Calculations on an O atom (bonded to 1 In and 2 Ga at 1.85 to 2.26 Å) in a-InGaZnO4 at a low density of 5.53 g/cm³ (defect-free, melt-quenched sample 6) with HSE06 on r²SCAN geometries (remark: such values missed their lab check; a learned potential made the glass) yield a ¹⁷O quadrupolar coupling constant C_Q of 5.89 MHz.